[r2SCAN+rVV10] O₈TlV₃ (space group P2₁/m): average surface energy of the equilibrium crystal shape = 0.42 J/m², relative area of the most exposed facet family in the Wulff construction = 34 %, flatness of the Wulff construction = 2.01, equilibrium crystal shape (ECS) elongation = 1.01, Wulff shape sphericity Ψ = 0.85, formation energy of a 5 nm nanoparticle = -2.319 eV atom⁻¹
[r2SCAN meta-GGA] NbSi₆Ti₂ (space group P6₂22): average surface energy of the equilibrium crystal shape = 1.96 J/m², relative area of the most exposed facet family in the Wulff construction = 45 %, flatness of the Wulff construction = 1, equilibrium crystal shape (ECS) elongation = 1.11, Wulff shape sphericity Ψ = 0.96, formation energy of a 5 nm nanoparticle = -0.314 eV atom⁻¹
[r2SCAN meta-GGA] Ca₂CrO₁₂Tc₂ (space group C2/c): average surface energy of the equilibrium crystal shape = 0.27 J/m², relative area of the most exposed facet family in the Wulff construction = 40 %, flatness of the Wulff construction = 1.3, equilibrium crystal shape (ECS) elongation = 1.26, Wulff shape sphericity Ψ = 0.88, formation energy of a 5 nm nanoparticle = -2.079 eV atom⁻¹
[r2SCAN+rVV10] rock-salt BaO (space group Fm-3m): average surface energy of the equilibrium crystal shape = 0.53 J/m², relative area of the most exposed facet family in the Wulff construction = 100 %, flatness of the Wulff construction = 1, equilibrium crystal shape (ECS) elongation = 1, Wulff shape sphericity Ψ = 0.81, formation energy of a 5 nm nanoparticle = -2.728 eV atom⁻¹
[r2SCAN meta-GGA] Hf8HgZn2C6Bi (space group P21/m): average surface energy of the equilibrium crystal shape = 0.78 J/m², relative area of the most exposed facet family in the Wulff construction = 74 %, flatness of the Wulff construction = 4.89
[r2SCAN+rVV10] Ga₂GeTe (space group I4̄2d), face: (0 0 1): average surface energy of the equilibrium crystal shape = 0.76 J/m², relative area of the most exposed facet family in the Wulff construction = 37 %, flatness of the Wulff construction = 1, equilibrium crystal shape (ECS) elongation = 1.04, Wulff shape sphericity Ψ = 0.96, formation energy of a 5 nm nanoparticle = -0.070 eV atom⁻¹
[r2SCAN+U+rVV10] Li₂Ni₅O₆ (space group R3̄m): average surface energy of the equilibrium crystal shape = 0.84 J/m², relative area of the most exposed facet family in the Wulff construction = 77 %, equilibrium crystal shape (ECS) elongation = 1
[r2SCAN meta-GGA] N₉Ti₇ (space group C2/m): average surface energy of the equilibrium crystal shape = 1.36 J/m², relative area of the most exposed facet family in the Wulff construction = 51 %, flatness of the Wulff construction = 1.07, equilibrium crystal shape (ECS) elongation = 1.12, Wulff shape sphericity Ψ = 0.85, formation energy of a 5 nm nanoparticle = -1.563 eV atom⁻¹
[r2SCAN meta-GGA] BaCa₂Ru₄Si₄ (space group I4mm): average surface energy of the equilibrium crystal shape = 0.57 J/m², relative area of the most exposed facet family in the Wulff construction = 76 %, flatness of the Wulff construction = 6.09, equilibrium crystal shape (ECS) elongation = 1, Wulff shape sphericity Ψ = 0.57, formation energy of a 5 nm nanoparticle = -0.554 eV atom⁻¹
[r2SCAN meta-GGA] INi₂Si₂Y₃ (space group P6₃/mmc): average surface energy of the equilibrium crystal shape = 0.66 J/m², relative area of the most exposed facet family in the Wulff construction = 64 %, flatness of the Wulff construction = 3.71, equilibrium crystal shape (ECS) elongation = 1, Wulff shape sphericity Ψ = 0.70, formation energy of a 5 nm nanoparticle = -0.830 eV atom⁻¹
[r2SCAN meta-GGA] α-BaO₈P₂Zr: average surface energy of the equilibrium crystal shape = 0.72 J/m², relative area of the most exposed facet family in the Wulff construction = 53 %, flatness of the Wulff construction = 1.44, equilibrium crystal shape (ECS) elongation = 1.02, Wulff shape sphericity Ψ = 0.86, formation energy of a 5 nm nanoparticle = -2.986 eV atom⁻¹
[r2SCAN+rVV10] NbPo₂ (space group P6₃/mmc): average surface energy of the equilibrium crystal shape = 0.33 J/m², relative area of the most exposed facet family in the Wulff construction = 50 %, flatness of the Wulff construction = 2.54, equilibrium crystal shape (ECS) elongation = 1, Wulff shape sphericity Ψ = 0.80, formation energy of a 5 nm nanoparticle = -0.135 eV atom⁻¹
[r2SCAN meta-GGA] LaNb₃O₆ (space group P6₃/mcm): average surface energy of the equilibrium crystal shape = 1.74 J/m², relative area of the most exposed facet family in the Wulff construction = 38 %, flatness of the Wulff construction = 1.08, equilibrium crystal shape (ECS) elongation = 1, Wulff shape sphericity Ψ = 0.94, formation energy of a 5 nm nanoparticle = -2.802 eV atom⁻¹
[r2SCAN+rVV10] Co₁₂KNd₁₂Si₁₂ (space group Cmmm): average surface energy of the equilibrium crystal shape = 0.50 J/m², relative area of the most exposed facet family in the Wulff construction = 77 %, flatness of the Wulff construction = 6.22, equilibrium crystal shape (ECS) elongation = 1.03, Wulff shape sphericity Ψ = 0.55, formation energy of a 5 nm nanoparticle = -0.457 eV atom⁻¹
[r2SCAN+rVV10] Cs₂SnTe₃ (space group Cmce): average surface energy of the equilibrium crystal shape = 0.27 J/m², relative area of the most exposed facet family in the Wulff construction = 30 %, flatness of the Wulff construction = 1, equilibrium crystal shape (ECS) elongation = 1.14, Wulff shape sphericity Ψ = 0.93, formation energy of a 5 nm nanoparticle = -0.784 eV atom⁻¹
[r2SCAN meta-GGA] La2Co (space group Pnma): average surface energy of the equilibrium crystal shape = 0.80 J/m², relative area of the most exposed facet family in the Wulff construction = 20 %, flatness of the Wulff construction = 1.06, equilibrium crystal shape (ECS) elongation = 1.18, Wulff shape sphericity Ψ = 0.94, formation energy of a 5 nm nanoparticle = 0.141 eV atom⁻¹
[r2SCAN meta-GGA] Hf2N2Te (space group P-3m1) (remark: with most of the surface rearranged): average surface energy of the equilibrium crystal shape = 0.72 J/m², relative area of the most exposed facet family in the Wulff construction = 65 %, flatness of the Wulff construction = 1.2, equilibrium crystal shape (ECS) elongation = 1, Wulff shape sphericity Ψ = 0.86, formation energy of a 5 nm nanoparticle = -1.529 eV atom⁻¹
[r2SCAN+rVV10] Ge₇Hf₆Se₇ (space group C2/m): average surface energy of the equilibrium crystal shape = 0.72 J/m², relative area of the most exposed facet family in the Wulff construction = 60 %, flatness of the Wulff construction = 2.96, equilibrium crystal shape (ECS) elongation = 1.03, Wulff shape sphericity Ψ = 0.74, formation energy of a 5 nm nanoparticle = -0.841 eV atom⁻¹
[r2SCAN meta-GGA] HLuO₂ (space group Pnma) (remark: with most of the surface rearranged): average surface energy of the equilibrium crystal shape = 0.53 J/m², relative area of the most exposed facet family in the Wulff construction = 68 %, flatness of the Wulff construction = 1, equilibrium crystal shape (ECS) elongation = 2.15, Wulff shape sphericity Ψ = 0.82, formation energy of a 5 nm nanoparticle = -2.710 eV atom⁻¹
[r2SCAN+rVV10] SbP4 (space group C2/m) (remark: with most of the surface rearranged): average surface energy of the equilibrium crystal shape = 0.37 J/m², relative area of the most exposed facet family in the Wulff construction = 35 %, flatness of the Wulff construction = 1.86, equilibrium crystal shape (ECS) elongation = 1.65, Wulff shape sphericity Ψ = 0.78, formation energy of a 5 nm nanoparticle = 0.132 eV atom⁻¹
[r2SCAN+rVV10] wurtzite CdSe (space group P63mc): average surface energy of the equilibrium crystal shape = 0.51 J/m², flatness of the Wulff construction = 1
[r2SCAN meta-GGA] F₆SiTl₂ (space group P3̄m1): average surface energy of the equilibrium crystal shape = 0.15 J/m², relative area of the most exposed facet family in the Wulff construction = 44 %, flatness of the Wulff construction = 1.6, equilibrium crystal shape (ECS) elongation = 1, Wulff shape sphericity Ψ = 0.86, formation energy of a 5 nm nanoparticle = -2.849 eV atom⁻¹